* single Co adatom on Ru(0001) with Mg in a quarter of its top layer: transition-state theory on RPBE with PBEsol's prefactor (remark: not checked against measurements; the added element's arrangement is assumed; the prefactor is assumed, and may be tenfold off) rate per path of exchange with a surface atom (25 °C) 1e-15 s⁻¹, rate per path of exchange with a surface atom (100 °C) 3.8e-10 s⁻¹, rate per path of exchange with a surface atom (250 °C) 0.00086 s⁻¹, rate per path of exchange with a surface atom (400 °C) 2.9 s⁻¹
* β-gallium sesquioxide in C2/m, V_Ga-N_O, Ga site: 4-fold O coordination, mean distance 1.84 Å, O site: 3-fold Ga coordination, mean distance 1.87 Å, net moment 0 μB (q = +2) and 1 μB (q = +1): DFT-HSE06 (remark: one charge is never the lowest (negative U); the same atoms are lower as another defect; it has rearranged away from the named sites; the host also self-traps holes; such energies were too low in their lab check) vertical emission energy if radiative (hole capture at charge +1) 0.98 eV
* zinc-blende gallium monoarsenide in F-43m, Sn_Ga-As_Ga, charge 0, spin 1/2, about Cs symmetry, nucleus: As with 3 Ga at 2.43 to 2.45 Å and 1 As at 2.51 Å, 2.51 Å from the atom with the most spin, mean of 2 alike: DFT-HSE06 (remark: the isotropic part lacks core polarization; in a test radical the isotropic part was over 25% off the all-electron value) isotropic ⁷⁵As hyperfine coupling a 111 MHz, axial ⁷⁵As hyperfine coupling b (A∥ = a + 2b) 32.2 MHz
* AuAl2 in Fm-3m, He trapped at a vacancy of Au, He next to 8 Al and 5 Au: PBEsol on rescaled r2SCAN geometries (remark: not checked against measurements; a site further from the vacancy may bind it more) binding energy of interstitial He to the vacancy (positive if they attract, without zero-point energy) -0.08 eV, binding energy of interstitial He to the vacancy (positive if they attract, with zero-point energy from r2SCAN) -0.09 eV
* Ba-substituted perovskite SrTiO3 (4 Ba on Sr sites per 8 formula units), one quasi-random cell, (110) film at -2% biaxial strain, space group Ama2, pseudocubic axes a ≤ b, single domain at 0 K and fixed strain: DFT (LDA) (remark: the same calculation in r2SCAN+rVV10 missed its lab check; for one orientation of the dopants; seems to include a switch that may be irreversible; the cell is polar, so this may be a frozen ferroelectric's response; omits the quantum motion that keeps real SrTiO3 non-polar) permittivity between fields of ±1 MV/cm (normal to the film) 320, polarization induced by 1 MV/cm (normal to the film, in the stiffer sense) 7.88 μC/cm², energy density stored at 1 MV/cm (normal to the film, in the stiffer sense) 3.46 J/cm³
* α-cristobalite SiO2(101) with 4.9 single silanols per nm², C atom (bonded to H, O and 2 C) of intact adsorbed GaMe2(OiPr), coverage 0.61 per nm²: PBEsol ΔSCF on r2SCAN+rVV10 geometries (remark: its lab check passed, but had no case like this) core-level C 1s binding energy (from the vacuum level of the adsorbate-free surface, calibrated to one measured line) 291.87 eV
* gaseous GaCl2(hmds), name: (bis(trimethylsilyl)amido)dichlorogallium: binary-encounter-Bethe (BEB) theory on Hartree-Fock orbitals with an ωB97M-V threshold (remark: not checked against measurements) electron energy at the peak of the ionization cross section 74 eV
* ordinary Hf-O bond near the o-phase Hf0.5Zr0.5O2(100)/a-SiO2 interface, 0.2 Å into the orthorhombic Hf0.5Zr0.5O2 from interface 1, total charge 0, reaction: among the atoms of Hf-O + HF, a step that breaks Zr-O, Hf-O, Hf-O, Hf-O, Si-O and F-H and forms Zr-O, Hf-O, Hf-O, Si-F and O-H: HSE06 + transition-state theory with a kT/h prefactor (remark: one path at one site in one model; a more direct path may be much lower; an end point may not be fully relaxed; the path dips below its end; not checked against measurements) log10 of the zero-point-corrected reverse rate per second (at 125 °C) -5.4, log10 of the zero-point-corrected reverse rate per second (at 400 °C) 2.3
* β-Si3N4(0001) with NH2 and NH coverages of 6.0 and 6.0 nm⁻², band of the C-H stretch of CH2 bonded to two C (the higher in wavenumber of 2 such; one mode per cell) at the reacting site after the step Ru(chd)(CO)3 → Ru(chd)(CO)2* + CO (chd = 1,3-cyclohexadiene), lateral cell size 1.5 nm²: rev-vdW-DF2 (remark: not checked against measurements; the product may have lower forms) infrared intensity (per cell, field normal to the surface) 8.9 km/mol
* reaction H2* → 2 H* on Rh(111) precovered with 1.9 hfac per nm², 1.57 nm² cell, hfac: hexafluoroacetylacetonate: optB88-vdW//rev-vdW-DF2 (remark: the same calculation in rev-vdW-DF2 missed its lab check on clean surfaces' barriers) activation barrier from the adsorbed reactant 0.07 eV, reverse activation barrier from the separately adsorbed products 0.48 eV, energy of the transition state relative to the gas-phase reactant -0.30 eV
* amorphous HfO2 surface at a coverage of 6.7 F atoms per nm², N atom (bonded to N and O) of intact adsorbed N2O, adsorbate coverage of 0.84 per nm²: PBEsol ΔSCF on r2SCAN+rVV10 geometries (remark: not checked against measurements; one small patch, and a learned potential made the glass; the surface is metastable, as it has a lower form; less sure, as electrons probably drifted into a level that the hole pulls down) core-level N 1s binding-energy shift (relative to N bonded to N and O in gaseous N2O) -1.00 eV
* Si0.5Ge0.5(100)-(2×1), with one F on each dimer atom, etch step F2(g) → F (on a further Ge) + F (on the site's own Ge), with none of the surface's bonds parted, though Si-Ge is stretched to 2.9 Å (the first reaction of F2 near the Ge-Si dimer bond of (*Ge)2(*SiF)GeF), lateral cell area of 1.22 nm²: RPBE//r2SCAN+rVV10 (remark: not checked against measurements; a structure isn't fully relaxed; its electronic state is in doubt; one random arrangement of the alloy) reaction energy (from the separated reactants to the product) -3.65 eV
* Sc in place of one Co atom 3.0 Å below the Co/Si-terminated CoSi(100) surface: rev-vdW-DF2 height of Sc above the clean surface's top atoms -2.62 Å, displacement of Sc from the lattice site 0.45 Å, distance from Sc to the nearest Co 2.50 Å, distance from Sc to the nearest Si 2.52 Å, Bader charge of Sc 1.30 e, largest displacement of a host atom 0.75 Å
* H3O⁺-assisted hydrolysis of GaCl2(H2O)–NHGa(OH)2(H2O) (a cluster mimicking GaN) at the Ga–N bond in water, 3 additional explicit water molecules, 1 M etchant, hydrolysis: ωB97M-V/C-PCM//B3LYP-D4 (remark: this method missed its lab check; the metal has fewer neighbors than in many solids, so may react far more easily than its film; the metal may hold too few waters; ωB97M-V's barriers on metals are below measured ones; forms with a further bridge, which can be much lower, were left out) Gibbs energy barrier at 25 °C (largest rise from the reactants or any minimum reached first) 69.5 kJ/mol, log10 of the Eyring rate per bond in s⁻¹ (25 °C, 1 mol/L of etchant) 0.6
* the gas-phase dissociative electron attachment e⁻ + AlCl2(dmae) → AlCl(dmae) + Cl⁻, dmae: 2-dimethylaminoethoxo: CCSD(T)//ωB97X-D3(BJ) (remark: not checked against measurements) thermochemical threshold energy at 0 K 1.89 eV
* an As vacancy near the interface of Al2O3 on cation-terminated In0.5Ga0.5As(001), 7.9 Å into the In0.5Ga0.5As from interface 1, the upper cation-terminated (001) face of In0.5Ga0.5As against Al2O3, at a site bonded to 2 Ga + 2 In: DFT-HSE06 (remark: one site in one model; one charge is only metastable; not converged with the cell's size; this method missed its lab check) transition level above valence band of In0.5Ga0.5As (+1/-1) 0.72 eV, transition level below conduction band of In0.5Ga0.5As (+1/-1) -0.20 eV, transition level above valence band of amorphous Al2O3 (+1/-1) 3.13 eV, transition level below conduction band of amorphous Al2O3 (+1/-1) 2.31 eV, transition level above valence band of In0.5Ga0.5As (0/-1) 0.68 eV, transition level below conduction band of In0.5Ga0.5As (0/-1) -0.16 eV